Simulation summary

- hexagonal ScCu2Ga3 (P6/mmm, No. 191): r2SCAN+SOC volume 15.3 Å³/atom
- CsBC4N4 (C2/c), neutral B vacancy, 40-atom cell: optB88-vdW net spin moment of the cell 1 μB, largest spin moment on one atom 0.171 μB
- CaScAuTe3 (P21/m), (110) surface, 10.9 Å film: GGA-PBEsol mean distance to the nearest neighbour 2.810 Å, distance between the film's outermost nuclei 10.07 Å, shortest distance between two atoms 2.648 Å
- W2SeTe3 (P-6m2), neutral Se vacancy, 48-atom cell, from the pure elements: DFT-LDA (remark: doubtful: it includes the strain energy of another functional's geometry) defect formation energy 4.06 eV
- hexagonal Pt2AuCu (P6_3/mmc, No. 194): r²SCAN density of states within about 0.2 eV of the Fermi level 0.466 states/eV per atom
- orthorhombic PdAl3 (Pnma, No. 62): GGA-PBEsol energy of formation -0.50 eV/atom
- CaZnGe (P-62m): GGA-PBEsol (remark: without LO-TO splitting) top optical phonon 254 cm-1
- cubic Ti7Al (Fm-3m, No. 225), Ga dopant on an Al site, 1 in 4: GGA-PBEsol substitution energy -0.27 eV
- trigonal MoN (molybdenum mononitride) (P3m1, No. 156), Zr dopant on a Mo site, 1 in 18: SevenNet-l3i5 (machine-learned potential) substitution energy -2.88 eV
- tetragonal CaMgSb (I4/mmm, No. 139), (100)-oriented surface, 6.6 Å film: GGA-PBEsol surface energy 0.89 J/m2
- cubic potassium tantalate, As dopant on a Ta site, 25% As: TASK median energy of the optical transitions 8.744 eV
- cubic MgScRhPt (F-43m, No. 216), (110)-oriented surface, 6.7 Å film: PET-MAD-S 1.6 (machine-learned potential) surface energy 1.59 J/m2
- Hf2AlB6, (10-10) surface slab, about 9 Å thick ({11-20} on the underlying hexagonal axes), with Zr for the outermost Hf: HSEsol+SOC theoretical band gap 0.00 eV
- Zr5RuCo4 (P4/mmm), (110) surface, 9.0 Å film: GGA-PBEsol surface energy 1.79 J/m2
- monoclinic RbLiZnO2 (C2/m, No. 12), (110)-oriented surface, 12.7 Å film: r2SCAN+D3(BJ) surface energy 1.17 J/m2
- Sr2TeH2 (I4/mmm), (100) surface, 6.2 Å film: HSE (remark: doubtful: the run may have ended in a false, metastable or unconverged electronic or spin state) ionization energy 4.30 eV